Calculated properties

When the reaction Co(CH3N(CH2)CH2CH2N(CH3)CH3)* → Co* + CH3N(CH2)CH2CH2N(CH3)CH3* on Al/Co-terminated CoAl(110) precovered with 4.4 AlCl per nm² (slab cell with a surface area of 0.91 nm²) is calculated with harmonic transition-state theory on rev-vdW-DF2 (remark: this method missed its lab check on clean surfaces' barriers; a lower path may have been missed; DFT didn't follow the whole path), the log10 of the forward rate constant in s⁻¹ (200 °C) is -1.0, the log10 of the forward rate constant in s⁻¹ (300 °C) is 1.4, the log10 of the forward rate constant in s⁻¹ (400 °C) is 3.1 and the log10 of the backward rate constant in s⁻¹ (300 °C, per site at unit coverages) is 2.3. When the etch step (*O)3Si(OH) + HF(g) + H2O(g) → (*O)2SiF(OH) + *OH + H2O(g) (HF breaking the Si-O back bond, with H2O as the proton's relay) on a-SiO<sub>2</sub>, surface OH number density = 4.1 per nm² (four-coordinate silicon site, initial bond distances to oxygen 1.60, 1.63, 1.64 and 1.64 Å, 1.45 nm² cell) is calculated with HSE06-D3(BJ)//r²SCAN+rVV10 (remark: not checked against measurements; one patch of a glass that a learned potential made; one site of one small amorphous model; the surface is metastable, as it has a lower form), the co-adsorption energy of both molecules before reaction (negative if bound) is -1.33 eV, the reaction energy (from the separated reactants to the separated products) is 0.21 eV, the reaction energy (from the separated reactants to the separated products, at the best site found) is -1.56 eV and the reaction energy (from the separated reactants to the adsorbed products, before desorption) is -0.49 eV. When Be incorporated on the Si sublattice complexed with Be incorporated on the Si sublattice in 4H-CSi (4H polytype, charge -1, spin 1/2, on the hexagonal site of Si and the hexagonal site of Si, about C1 symmetry, nucleus: C with 1 Be at 1.80 Å and 3 Si at 1.84 to 1.86 Å, 3.21 Å from the atom with the most spin) is calculated with r²SCAN on HSE06 geometries, the net spin on the atom (in its Voronoi cell) is 0.068 electrons. When F at an interstitial site complexed with Ti incorporated on the Hf sublattice in monoclinic HfO<sub>2</sub> [No. 14] (charge -1, atom: F with 3 Hf at 2.18 to 2.35 Å and 6 O at 2.26 to 2.59 Å, part of the defect) is calculated with r2SCAN, the Bader charge of F (ground state) is -0.80 e. When an N atom (bonded to 3 C and Al) of intact adsorbed AlH3(NMe3) on hydroxylated α-Al<sub>2</sub>O<sub>3</sub>(0001) (15.3 bridging OH/nm²) (surface coverage 0.73 nm⁻²) is calculated with PBEsol ΔSCF on r²SCAN+rVV10 geometries (remark: its lab check passed, but had no case like this), the core-level N 1s binding energy (from the vacuum level of the adsorbate-free surface, calibrated to one measured line) is 405.06 eV. We ran r2SCAN on a Zn atom (bonded to 4 O; 3.46 Å from the defect) at an O vacancy holding one H (charge +1; as H on metal; the missing O was bonded to 4 In; nearest metals In at 2.1 Å, In at 2.2 Å, In at 2.4 Å, In at 2.7 Å and Zn at 3.0 Å) in non-crystalline In–Ga–Zn oxide with [In]:[Ga]:[Zn] = 2:1:3 (remark: not checked against measurements; a learned potential made the glass; without the cell's charged background, about 0.2 eV higher per unit of positive charge; with the core hole its sign may differ) and found that its initial-state Zn 1s binding-energy shift (relative to its element's mean in the defect-free film) is 0.05 eV and its initial-state Zn 1s binding-energy shift (relative to the same atom without the defect) is 0.06 eV. When a single Al adatom on Mo(110) under 1.5% of biaxial compression is calculated with r²SCAN+rVV10, the distance to the nearest Mo atom (at its lowest site) is 2.55 Å, the height above the clean surface's outermost atom (at its lowest site) is 1.96 Å, the Bader charge (at its lowest site) is 0.60 e and the magnitude of its Hirshfeld spin moment (at its lowest site) is 0.00 μB. We ran r2SCAN on an extra W atom in amorphous In2O3 (charge +6, mean over cells' lowest sites) (remark: this method missed its lab check; a learned potential made the glass) and found that its distance from W to its nearest atom is 1.77 Å. We ran r²SCAN+rVV10//rev-vdW-DF2 on the conversion of adsorbed AlH<sub>2</sub> and adsorbed NiCl<sub>2</sub> into adsorbed AlH<sub>2</sub>Cl and adsorbed NiCl on Al-terminated NiAl(100) (remark: the same calculation in rev-vdW-DF2 missed its lab check) and found that its activation barrier from the separately adsorbed reactants is 0.33 eV. When Ag migration by the vacancy mechanism in Mo2C [Pbcn] (on Mo's site, paired with a vacancy of Mo, axes a < c < b) is calculated with r2SCAN, the Bader charge of Ag (in the lowest state) is 0.15 e, the magnetic moment of Ag (in the lowest state) is 0 μB, the relaxation volume (in the lowest state) is -2.5 Å³, the shortest Ag-C distance (in the lowest state) is 2.22 Å and the shortest Ag-Mo distance (in the lowest state) is 2.79 Å. When a C atom (in C2H6Si; bonded to 3 H and Si; one of 2 alike) of the adsorbed product of the step SiMe3* → SiMe2* + Me* (earlier: SiMe3(NMe2) dissociates at its bond to NMe2) on bare Rh(111) (coverage 1.01 per nm²) is calculated with PBEsol ΔSCF on r²SCAN+rVV10 geometries (remark: not checked against measurements; the product may have lower forms), the core-level C 1s binding-energy shift (relative to C bonded to 3 H and Si in gaseous SiMe3(NMe2), after adding the adsorbate-free surface's work function) is -0.84 eV. We ran r2SCAN on the fcc Ir Σ3(111)[1-10] symmetric tilt GB (coherent twin) with O solute (on Ir sites, solute coverage 5.21 atoms/nm²) and found that its shortest O-Ir distance is 2.00 Å, its Bader charge of the O solute is -0.85 e and its expansion normal to the boundary, relative to the clean one is -0.04 Å.